Crystal & Space group & System & Theory & Remark & Result \\
\hline
RhSi3As2 & P1 & - & evGW0@r²SCAN & doubtful & computed maximum bandgap in the neighbourhood of the Fermi energy 1.033 eV; computed ε(lowest unoccupied) − ε(highest occupied) 1.033 eV \\
ZnInGa & C2/m & - & DFT (PBEsol) & - & frequency of the lowest Γ-point optical mode (negative values denote imaginary frequencies) 57.39 1/cm \\
Pt$_4$AgCu$_5$ & P4/mmm & (101)-oriented surface, t$_{film}$ = 10.8 Å & HISS & doubtful: it includes the strain energy of another functional's geometry & surface energy per unit area 1.67 J m-2 \\
Rb$_2$AgCuBr$_4$Cl$_2$ & I4/mmm & $\mathrm{H_{i}}^{×}$, periodic cell with 40 atoms & hybrid DFT (HSE06) & - & computed maximum bandgap in the neighbourhood of the Fermi energy 2.792 eV; computed ε(lowest unoccupied) − ε(highest occupied) 0.000 eV \\
TaWMo2C4 & P3m1 & - & MS-B86bl & - & mean density of states in a window of roughly ±0.4 eV centred on E$_F$ 0.341 states/eV per atom \\
V$_7$Fe$_6$ & R-3m & (10-11)-oriented surface, t$_{film}$ = 4.0 Å & PBEsol+SOC & doubtful & computed band gap 0.00 eV \\
Hf$_2$Sn$_2$S$_3$Se$_5$ & P3m1 & $\mathrm{Br_{Se}}$ (site 3 of 5), 1-in-15 replacement & DFT (LDA) & doubtful: it includes the strain energy of another functional's geometry & substitutional energy -0.47 eV \\
Sc4CoNi3 & P4/mmm & - & DFT (PBEsol) & - & computed band gap 0.00 eV \\
Cu$_2$CoSnSe$_4$ & I-42m & $\mathrm{Bi_{Sn}}$, 1-in-4 replacement & PBEsol+DMFT & - & maximum dynamically screened moment of a d shell in the paramagnetic state 2.828 μB; highest instantaneous on-site magnetic moment of the d electrons 2.880 μB \\
In$_5$AlAs$_2$Sb$_4$ & P1 & - & hybrid DFT (HSE06) & - & computed ε(lowest unoccupied) − ε(highest occupied) 0.180 eV \\
HfZrMoN3 & P63mc & Sn substituting for Mo, 1 in 8 & N12 & doubtful: it includes the strain energy of another functional's geometry & substitutional energy 2.71 eV \\
Bi$_2$FeAlO$_6$ & R-3 & $\mathrm{Vac_{Bi}}^{×}$, 40 atoms per supercell, pure elements as reference & r²SCAN+rVV10 & not the ground state & energy of formation 4.79 eV \\
Sc2Sb2SeS5 & Pm & - & HSE06+D3 & - & volume 24.0 Å³ per atom \\
ZrFeSb & P6$_3$mc & - & hybrid DFT (HSE06) & - & mean density of states in a window of roughly ±0.2 eV centred on E$_F$ 0.312 states/eV per atom; spin polarisation near the Fermi level -39.43 %; largest single-site spin moment (m$_{max}$) 2.655 μB \\
SrSn$_2$Se$_3$ & - & thin film exposing the (010) face, about 11 Å thick, orientation given in the ordered crystal's axes, with tellurium in place of the outermost selenium & HSE12 & - & computed band gap 1.25 eV \\
Ge$_6$Si$_5$C & Pm & $\mathrm{As_{Si}}$ (site 2 of 5), 1-in-10 replacement & DFT (r2SCAN) & - & substitutional energy 0.26 eV \\
ordered Ta$_{0.5}$Nb$_{0.5}$CuAl & Amm2 & neutral vacant Nb site, supercell of 36 atoms & DFT (PBEsol) & doubtful: the average over energy may be far from the value at the Fermi level itself, and can even change the other way & mean density of states in a window of roughly ±0.4 eV centred on E$_F$ 0.601 states/eV per atom \\
Hf$_4$Zr$_2$GaBi$_2$ & Amm2 & - & DFT (PBEsol) & - & volume 21.6 Å³ per atom \\
La$_3$NiIn$_3$Ge$_2$ & P-62m & (10-10)-oriented surface, t$_{film}$ = 6.5 Å & optB88-vdW & - & mean density of states in a window of roughly ±0.2 eV centred on E$_F$ 0.544 states/eV per atom \\
MgNiSi & Pnma & (010)-oriented surface, t$_{film}$ = 9.9 Å & r²SCAN+rVV10 & - & surface energy per unit area 1.71 J m-2 \\
Sc3SeS2 & Immm & neutral Sc vacancy (site 2 of 2), 30-atom cell, from the pure elements & DFT (r2SCAN) & - & energy of formation 0.67 eV \\
Rb3Lu2ScPo6 & C2/m & - & hybrid DFT (HSE06) & - & Debye temperature (elastic) 150.5 K \\
Ge$_6$STe$_5$ & P1 & $\mathrm{Te_{Ge}}^{×}$ (site 5 of 6), periodic cell with 24 atoms & DFT (r2SCAN) & - & computed ε(lowest unoccupied) − ε(highest occupied) 0.000 eV \\
η-carbide-type Ti$_4$Cu$_2$O & - & $\mathrm{Mn_{Cu}}$, 1-in-8 replacement & DFT (r2SCAN) & - & mean density of states in a window of roughly ±0.4 eV centred on E$_F$ 0.640 states/eV per atom; spin polarisation near the Fermi level -5.40 %; net spin magnetization integrated over the cell 9.064 μB; largest single-site spin moment (m$_{max}$) 2.774 μB \\
half-Heusler TiNiSb & - & (110)-oriented surface, t$_{film}$ = 8.3 Å & DFT (PBEsol) & - & surface energy per unit area 1.27 J m-2 \\
Mn5Al8 & R3m & Ge substituting for Al (next to 9 Al and 3 Mn), 1 in 16 & PBEsol+DMFT & - & maximum dynamically screened moment of a d shell in the paramagnetic state 0.809 μB; highest instantaneous on-site magnetic moment of the d electrons 2.115 μB \\
Ca$_2$MoO$_5$ & I4mm & - & rev-vdW-DF2 & - & volume 16.7 Å³ per atom \\
HfSn2SiO8 & I-4m2 & neutral Si vacancy, 48-atom cell & DFT (r2SCAN) & - & net spin magnetization integrated over the cell 4 μB; largest single-site spin moment (m$_{max}$) 0.741 μB \\
Pt$_3$PdCo$_2$Si$_6$ & Pmm2 & - & HISS & - & volume 12.9 Å³ per atom \\
Cu$_2$ZnSnS$_4$ & I-42m & $\mathrm{Lu_{Sn}}$, 1-in-4 replacement & optB88-vdW & doubtful: it includes the strain energy of another functional's geometry & substitutional energy -3.20 eV \\
HfZrCS & P-6m2 & F substituting for C, 1 in 8 & vdW-DF-cx & doubtful: it includes the strain energy of another functional's geometry & substitutional energy 0.35 eV \\
HfPd$_2$Cu & I4/mmm & (100)-oriented surface, t$_{film}$ = 9.8 Å & DFT (PBEsol) & - & mean density of states in a window of roughly ±0.2 eV centred on E$_F$ 0.701 states/eV per atom \\